formula	case	theory	remark	kL (T = 200 K) [W/m-K]	kL (T = 400 K) [W/m-K]	kL (T = 600 K) [W/m-K]
4H-SiC	point defect Zr_Si, 4H phase, k-type Si position, uncharged, defect conc. 1E20/cm3, directional avg.	HSE06 (partly with r2SCAN force constants) + T-matrix and Boltzmann transport	the same calculation in r2SCAN missed its lab check; from a small supercell, whose images affect the defect strongly	262	132	92.1